We ran TASK on MgGa2SnO6 [P-3m1] and found that its hole mass (harmonic mean over directions) is 1.663 m_e and its median energy of the optical transitions is 11.90 eV.